DFT results

With r2SCAN, we obtain for orthorhombic HfTaN$_2$ (space group #57) a formation energy of -1.54 eV atom⁻¹. Calculations on trigonal Ti$_3$H (space group #164) with r2SCAN yield a formation energy of -0.15 eV atom⁻¹. Calculations on monoclinic TaIr$_4$Ge (space group #8) with r2SCAN yield a formation energy of -0.48 eV atom⁻¹. Calculations on monoclinic NaCaMnV$_2$(PO$_4$)$_3$ (space group #15) with r2SCANh yield a formation energy of -2.67 eV atom⁻¹. Calculations on WNi5Cu3 (space group Pmmn) with r2SCAN yield a formation energy of -0.01 eV atom⁻¹. With r2SCAN, we obtain for tetragonal NaSi$_2$As$_3$ (space group #137) a formation energy of -0.24 eV atom⁻¹. Calculations on ZrTa2Ga2C2 (space group P63/mmc) with r2SCAN yield a formation energy of -0.62 eV atom⁻¹. Calculations on tetragonal Mn$_4$Rh$_3$Pd$_2$Cd$_3$ (space group #123) with r2SCAN yield a formation energy of -0.37 eV atom⁻¹. With r2SCAN+rVV10, we obtain for monoclinic Cs$_2$SiTe$_3$ (space group #12) a formation energy of -0.81 eV atom⁻¹. Calculations on tetragonal Ag$_4$PbMg$_{13}$In$_2$Te$_{20}$ (space group #82) with r2SCAN+rVV10 yield a formation energy of -0.72 eV atom⁻¹. Calculations on monoclinic La$_2$TaO$_4$(PO$_4$) (space group #4) with HSE06 yield a formation energy of -3.19 eV atom⁻¹. With r2SCAN+rVV10, we obtain for monoclinic WMo$_2$Te$_6$ (space group #8) a formation energy of -0.23 eV atom⁻¹. Calculations on tetragonal MoPd (space group #129) with PBEsol yield a formation energy of -0.07 eV atom⁻¹. Calculations on tetragonal Mg$_9$Zn$_2$As$_4$Te$_5$ (space group #119) with r2SCAN+rVV10 yield a formation energy of -0.76 eV atom⁻¹. With r2SCAN, we obtain for monoclinic TaAsO$_4$ (space group #9) a formation energy of -2.30 eV atom⁻¹. Calculations on tetragonal Mg$_{38}$GeO$_{40}$ (space group #87) with HSE06 yield a formation energy of -2.75 eV atom⁻¹. With HSEsol, we obtain for triclinic Bi$_2$Sb$_2$F$_{15}$ (space group #1) a formation energy of -2.41 eV atom⁻¹. With r2SCAN, we obtain for cubic K$_2$GaIO$_6$ (space group #225) a formation energy of -1.25 eV atom⁻¹. Calculations on double perovskite La$_2$MgGeO$_6$ with HSE06 yield a formation energy of -2.95 eV atom⁻¹. Calculations on tetragonal MgSnAs$_2$ (space group #115) with HSE06+D3 yield a formation energy of -0.33 eV atom⁻¹. Calculations on Zr4Os7Ge6 (space group Im-3m) with r2SCAN yield a formation energy of -0.52 eV atom⁻¹. With r2SCAN, we obtain for trigonal Ta$_3$Pt$_3$WSe$_6$S$_8$ (space group #149) a formation energy of -0.82 eV atom⁻¹. Calculations on monoclinic Pb$_2$Ac$_2$O$_7$ (space group #4) with r2SCAN+rVV10 yield a formation energy of -2.31 eV atom⁻¹. Calculations on AgMg2AlS4 (space group I-4) with r2SCAN yield a formation energy of -1.27 eV atom⁻¹. With r2SCAN, we obtain for cubic LaCoSi (space group #198) a formation energy of -0.59 eV atom⁻¹. Calculations on monoclinic PdAuSb$_3$ (space group #6) with r2SCAN yield a formation energy of -0.10 eV atom⁻¹. Calculations on Mo3PtN (space group Pm-3m) with r2SCAN yield a formation energy of -0.29 eV atom⁻¹. With PBEsol, we obtain for Ba3Ga3Ti2NbO14 (space group P321) a formation energy of -2.72 eV atom⁻¹. Calculations on orthorhombic V$_5$WO$_{12}$ (space group #65) with r2SCAN yield a formation energy of -2.61 eV atom⁻¹. With r2SCAN, we obtain for tetragonal Ta$_2$WPd (space group #129) a formation energy of -0.24 eV atom⁻¹. With r2SCAN+rVV10, we obtain for Cs2LiW2NSe6 (space group P-421m) a formation energy of -0.83 eV atom⁻¹. With r2SCAN, we obtain for orthorhombic MnAl$_2$B (space group #47) a formation energy of -0.23 eV atom⁻¹.